With ωB97X-D3(BJ), we obtain for the gas-phase protolysis Ir(acac)(cod) + HCl → Ir(cod)Cl + Hacac (Hacac: acetylacetone (enol), acac: acetylacetonate, cod: 1,5-cyclooctadiene) an activation entropy at 298 K and 1 bar relative to the separated reactants on the singlet surface of -140.8 J/(mol K) and a ΔE_ZPE (singlet TS minus separated reactants) of -1.8 kJ/mol.
Calculations on the gas-phase abstraction reaction of MoO2Cl2 with SiCl3 to give MoO2Cl and SiCl4 with ωB97X-D3(BJ) yield an activation entropy at 298 K and 1 bar relative to the separated reactants on the doublet surface of -181.0 J/(mol K) and a ΔZPVE from the separated reactants to the doublet TS of 2.4 kJ/mol.
Calculations on the gas-phase ligand exchange SiBr4 + Si2H6 → SiHBr3 + SiH3SiH2Br with ωB97X-D3(BJ) yield an activation entropy at 298 K and 1 bar relative to the separated reactants on the singlet surface of -152.6 J/(mol K) and a ΔE_ZPE (singlet TS minus separated reactants) of 5.9 kJ/mol.
With ωB97X-D3(BJ), we obtain for the gas-phase ligand exchange Cu(Me-amd) + Si2H6 → CuH + CH3NC(CH3)N(CH3)SiH2SiH3 (Me-amd: N,N'-dimethylacetamidinate) an activation entropy at 298 K and 1 bar relative to the separated reactants on the singlet surface of -203.1 J/(mol K) and a ΔE_ZPE (singlet TS minus separated reactants) of 12.2 kJ/mol.
Calculations on the gas-phase silylation Nb((CH3)3CN)(N(CH3)2)3 + SiH4 → Nb((CH3)3CN)(N(CH3)2)2(SiH3) + HN(CH3)2 with ωB97X-D3(BJ) yield an activation entropy at 298 K and 1 bar relative to the separated reactants on the singlet surface of -122.4 J/(mol K) and a ΔE_ZPE (singlet TS minus separated reactants) of 0.0 kJ/mol.
With ωB97X-D3(BJ), we obtain for the gas-phase reaction SiHCl3 + (CH3)3CNH2 → SiCl3NHC(CH3)3 + H2 an activation entropy at 298 K and 1 bar relative to the separated reactants on the singlet surface of -177.9 J/(mol K) and a ΔE_ZPE (singlet TS minus separated reactants) of -7.8 kJ/mol.
Calculations on the homogeneous gas reaction in which Ru(CO)3 oxidatively adds NH3 to afford RuH(NH2)(CO)3 with ωB97X-D3(BJ) yield an activation entropy at 298 K and 1 bar relative to the separated reactants on the singlet surface of -159.5 J/(mol K) and a ΔE_ZPE (singlet TS minus separated reactants) of -1.1 kJ/mol.
With ωB97X-D3(BJ), we obtain for the gas-phase abstraction MoCl4 + H → MoCl3 + HCl an activation entropy at 298 K and 1 bar (from separated reactants, quartet path) of -89.9 J/(mol K) and a zero-point contribution to the activation enthalpy (from separated reactants, quartet path) of 11.9 kJ/mol.